First-principles data

r²SCAN+D3(BJ) run on arsenic trisulfide (P-1, No. 2), +0.5% uniaxial strain along [010] (remark: doubtful) finished: effective mass of electrons = 0.86 m₀
PET-OMAD-S (machine-learned potential) run on V3Te (I-42m) finished: incompressibility = 162 GPa